Within MACE-MPA-0 (machine-learned potential), monoclinic ordered In<sub>0.5</sub>Al<sub>0.5</sub>Sb (space group Cm) ([001] axis strained uniaxially by -2%) is found to have an energy relative to the unstrained cell of 2.030 meV/atom and a uniaxial stress, positive in tension of -0.975 GPa.